## Mn2B2Si (Cmmm)
PBEsol results
theoretical band gap: 0.0 eV

## Cu₂Al₃ (P-3m1, no. 164), (10-10)-plane biaxial strain: +1.6%
MN15-L results
density of states within about 0.2 eV of the Fermi level: 0.227 states/eV per atom

## ordered Hf₀.₈Zr₀.₂Se₂, two-dimensional structure, in-plane ε_xx = ε_yy = +1.5%
MACE-MPA-0 (machine-learned potential) results
energy relative to the unstrained cell: 4.309 meV/atom
mean in-plane stress, positive in tension: 1.068 N/m

## Cd₃In₂Al (Cmmm, no. 65), (001)-plane biaxial strain: -1.2%
PBEsol results
remark: doubtful
energy relative to the unstrained cell: 2.403 meV/atom

## Si₄SO₇ (R3, no. 146)
MACE-MPA-0 (machine-learned potential) results
lowest optical phonon at the zone centre (negative if imaginary): -108.1 cm⁻¹

## Ti₅WRu₄ (P4/mmm, no. 123), at 4 GPa
r2SCAN results
theoretical band gap: 0.0 eV

## B1 HfN
r2SCAN results
theoretical band gap: 0.0 eV
expt.: band gap = 0 eV (a metal, no gap)

## Pb₂V₃O₈ (C2/m, no. 12), lattice fixed to that of Pb₂Ti₃O₈
HSE06 results
net moment: 0.2 μB/atom

## Na₂ThF₆ (Immm, no. 71)
HSE06 results
theoretical smallest direct gap: 8.958 eV

## V2Pt2S6TeSe (Cm)
vdW-DF results
net moment: 0.2 μB/atom

## SnS₂O₈ (C2/m, no. 12), at 3 GPa
DD-RSH-CAM results
theoretical smallest direct gap: 7.172 eV

## TiWCoAl₆ (P2, no. 3)
r2SCAN results
density: 5.660 g/cm³
mean distance to the nearest neighbour: 2.558 Å
lattice constant a: 4.754 Å
lattice constant b: 6.700 Å
lattice constant c: 4.799 Å
β of the conventional cell: 119.7 °

## Sn3Ge7Pb6 (R3m)
r2SCAN results
energy of formation: 0.2 eV/atom

## Ta₂Ti₂WRu₃ (P4mm, no. 99)
PBEsol results
energy of formation: -0.4 eV/atom

## NbWIrCu (Pmm2, no. 25)
RPA@r²SCAN results
energy of formation: -0.1 eV/atom

## Hf₂Co₃Ga (R-3m, no. 166)
r2SCAN results
density of states within about 0.2 eV of the Fermi level: 0.771 states/eV per atom

## CO2-III (Cmce)
PBEsol+D3 results
hole mass (harmonic mean over directions): 3.327 m_e

## Au₈Ag (I4/mmm, no. 139)
SevenNet-l3i5 (machine-learned potential) results
energy of formation: 0.0 eV/atom

## wurtzite MgSe, uniaxial strain ε = -1.5% along [11-20]
HSE06 results
mean electron mass: 0.21 m_e

## Si (Pm-3m), +2.25% biaxial strain in the (001) plane, other dimensions held
optB88-vdW results
density of states within about 0.2 eV of the Fermi level: 0.472 states/eV per atom
mean Fermi velocity: 12.62 10⁵ m/s

## SeO2Cl2 (Fdd2)
rev-vdW-DF2 results
theoretical band gap: 1.9 eV

## Ge₄Si₅C₃ (P3m1, no. 156), (0001)-plane biaxial strain: -0.8%
MACE-MPA-0 (machine-learned potential) results
energy relative to the unstrained cell: 0.852 meV/atom
mean in-plane stress, positive in tension: -1.064 GPa

## SrNiRuSn₂ (P4/nmm, no. 129)
PET-OMat-S (machine-learned potential) results
energy of formation: -0.3 eV/atom

## Sn₄Se₅ (I4/m, no. 87), +1.5% shear, axes [100] and [001]
HSE06 results
theoretical band gap: 0.0 eV